We ran PBEsol+SOC on LaNiO2 (R-3m) (remark: doubtful) and found that its density of states N(E) averaged over approximately EF ± 0.2 eV is 1.097 states/eV per atom.
When ScFe4Ga intermetallic (F-43m, no. 216) (spins parallel) is calculated with DFT-PBEsol, the density of states N(E) averaged over approximately EF ± 0.2 eV is 0.679 states/eV per atom, the spin polarisation of the electronic states near the Fermi level is -13.38 % and the largest on-site spin moment is 1.650 Bohr magnetons.
When Hf3In2 intermetallic (R-3m, no. 166) (at 1 GPa) is calculated with DFT-r2SCAN, the density of states N(E) averaged over approximately EF ± 0.2 eV is 0.875 states/eV per atom.
We ran DFT-PBEsol on MgCu4Sn (F-43m) (-2.25% uniaxial strain along [001]) and found that its density of states N(E) averaged over approximately EF ± 0.2 eV is 0.151 states/eV per atom, its E_strained − E_unstrained is 3.274 meV per atom and its stress along the uniaxial loading direction (positive for tension) is -3.181 GPa.
We ran OFR2 on HfTaW2C4 (hafnium tantalum tungsten carbide) (C2/m, no. 12) (+1.6% biaxial strain in the (001) plane, other dimensions held) and found that its density of states N(E) averaged over approximately EF ± 0.2 eV is 0.233 states/eV per atom, its E_strained − E_unstrained is 13.11 meV per atom and its ⟨σ∥⟩ (tension positive) is 12.25 GPa.
We ran MS-PBEl on AuNiSn intermetallic (P-62m, no. 189) (+1.6% biaxial strain in the (11-20) plane, other dimensions held) and found that its density of states N(E) averaged over approximately EF ± 0.2 eV is 0.594 states/eV per atom.
We ran DFT-PBEsol on LiZr2Mo intermetallic (P4/mmm, no. 123) (remark: doubtful: it relaxed to a cell whose proportions differ from the given one's by over 8%) and found that its density of states N(E) averaged over approximately EF ± 0.2 eV is 1.062 states/eV per atom and its average electron speed at the Fermi level is 2.937 10⁵ m/s.
When TiMo4Cu intermetallic (F-43m, no. 216) is calculated with DFT-HSE06, the density of states N(E) averaged over approximately EF ± 0.2 eV is 0.870 states/eV per atom.
When RuNi2Pt2Pd intermetallic (P4/mmm, no. 123) (+1% biaxial strain in the (001) plane) is calculated with DFT-PBEsol, the density of states N(E) averaged over approximately EF ± 0.2 eV is 1.544 states/eV per atom, the spin polarisation of the electronic states near the Fermi level is -39.13 %, the largest on-site spin moment is 0.560 Bohr magnetons, the E_strained − E_unstrained is 2.467 meV per atom and the ⟨σ∥⟩ (tension positive) is 2.920 GPa.
We ran DFT-PBEsol on ordered TiCuGe0.5Si0.5Sb (P-4m2, no. 115) (on the lattice of Zr2Cu2GeSiSb2) and found that its density of states N(E) averaged over approximately EF ± 0.2 eV is 0.371 states/eV per atom, its Hill-averaged shear modulus GH is 36.14 GPa, its Young's modulus E in the Hill approximation is 92.98 GPa, its elastic stiffness constant C11 is 127.3 GPa, its elastic stiffness constant C12 is 52.57 GPa and its elastic stiffness constant C13 is 56.10 GPa.
We ran DFT-HSE06 on Zr3TiS (zirconium titanium sulfide) (Pm-3m, no. 221) and found that its density of states N(E) averaged over approximately EF ± 0.2 eV is 0.473 states/eV per atom.
We ran DFT-r2SCAN on AuZn5 intermetallic (P4/mmm, no. 123) and found that its density of states N(E) averaged over approximately EF ± 0.2 eV is 0.272 states/eV per atom and its ΔE relative to Cmmm is 48.35 meV per atom.
When CoRuAs (cobalt ruthenium arsenide) (F-43m, no. 216) is calculated with WC, the density of states N(E) averaged over approximately EF ± 0.2 eV is 1.450 states/eV per atom, the average electron speed at the Fermi level is 3.213 10⁵ m/s, the largest on-site spin moment is 0.000 Bohr magnetons and the spin polarisation of the electronic states near the Fermi level is -16.56 %.
When TiRh4Al5 intermetallic (P4/mmm, no. 123) is calculated with MS-B86bl, the density of states N(E) averaged over approximately EF ± 0.2 eV is 0.330 states/eV per atom.
When Ba2IrPtO6 (Fm-3m) is calculated with vdW-DF, the density of states N(E) averaged over approximately EF ± 0.2 eV is 1.292 states/eV per atom.
When ordered In0.6Al0.4P (C2/m, no. 12) is calculated with DFT (LDA), the density of states N(E) averaged over approximately EF ± 0.2 eV is 0.466 states/eV per atom.